- Co₂Se₃, slab model of the (0001) surface, about 10 Å thick, with iron in place of the outermost cobalt: OFR2 near-EF spin polarization 0.10 %
- La₃Pt₂Cu₄ [C2/m], (001) face, d_slab = 8.0 Å: BEEF-vdW theoretical band gap 0.00 eV
- SnLa₂PbO₆ [R3]: MACE-MPA-0+D3(BJ) (machine-learned potential) elastic stiffness constant C44 31.15 GPa, Γ-point frequency of the computational cell's topmost phonon branch 568.3 cm^-1, Poisson's ratio from the Hill-averaged bulk and shear moduli 0.312, longitudinal wave speed cL in a polycrystal 4.111 km/s, isotropic aggregate VS 2.149 km/s, Debye temperature from elastic constants 283.0 K
- ordered InP₀.₃₇₅As₀.₆₂₅ [P3m1]: HSE06 theoretical widest gap in the density of states around EF 0.670 eV, theoretical E_LUMO − E_HOMO 0.670 eV